Within r²SCAN, Y2TiIr3 (space group P6_3/mmc, No. 194) is found to have a N(EF) of 0.42 per eV per atom.

Within r²SCAN, FeRh2Ir (space group I-4m2, No. 119) is found to have a N(EF) of 0.71 per eV per atom.

Within r2SCAN+rVV10, CsEuZnTe3 (space group Cmcm, No. 63) is found to have a N(EF) of 0.52 per eV per atom.

Within r²SCAN, Sc4CoZn (space group F-43m) is found to have a N(EF) of 0.81 per eV per atom.

Within r²SCAN, HfCoRhCu (space group Pmmm, No. 47) is found to have a N(EF) of 0.39 per eV per atom.

Within r²SCAN, AgGa3Al12 (space group P4/mmm, No. 123) is found to have a N(EF) of 0.36 per eV per atom.

Within r²SCAN, SrP5 (space group P2_1/m, No. 11) is found to have a N(EF) of 0.36 per eV per atom.

Within r²SCAN, Zr3Ru (space group Immm) is found to have a N(EF) of 0.95 per eV per atom.

Within r²SCAN, MgPdP (space group P-62m) is found to have a N(EF) of 0.54 per eV per atom.

MoZn (space group P2_1/m, No. 11) was studied in r²SCAN, where its N(EF) equals 0.40 per eV per atom.

LaAgAl2 (space group R-3m, No. 166) was studied in r²SCAN, where its N(EF) equals 0.51 per eV per atom.

CaY3Si8 (space group P-4m2, No. 115) was studied in r²SCAN, where its N(EF) equals 0.35 per eV per atom.

Within r²SCAN, V4Ru5Ir (space group C2/m, No. 12) is found to have a N(EF) of 0.65 per eV per atom.

Within r²SCAN, Zr2Sb (space group I4/mmm, No. 139) is found to have a N(EF) of 0.64 per eV per atom.

Within r²SCAN, BaAgMnSe3 (space group P21/m) is found to have a N(EF) of 0.25 per eV per atom.

Within r²SCAN, MnRh2Zn (space group Fm-3m, No. 225) is found to have a N(EF) of 0.60 per eV per atom.

Within r²SCAN, Ti3Fe2Be (space group P4/mmm, No. 123) is found to have a N(EF) of 0.15 per eV per atom.

LaAgAu4Ga2 (space group R-3m, No. 166) was studied in r²SCAN, where its N(EF) equals 0.32 per eV per atom.

Within r²SCAN, ScZr3Mo8 (space group R3m, No. 160) is found to have a N(EF) of 0.56 per eV per atom.

Mg8PdSi2 (space group C2/m) was studied in r²SCAN, where its N(EF) equals 0.21 per eV per atom.

YPd4Au (space group F-43m, No. 216) was studied in r²SCAN, where its N(EF) equals 0.50 per eV per atom.

Within r²SCAN, NbPd14Ag (space group P4/mmm, No. 123) is found to have a N(EF) of 0.82 per eV per atom.

TaRh3Al2 (space group P4/mmm, No. 123) was studied in r²SCAN, where its N(EF) equals 0.29 per eV per atom.

Mn2SnS4 (space group P2/m, No. 10) was studied in r²SCAN, where its N(EF) equals 0.20 per eV per atom.